Calculated properties

## Sr2CuO2I in R-3m, -2.4% biaxial strain in the (0001) plane
GW (G0W0 from r2SCAN) results
calculated direct gap Eg,dir: 3.847 eV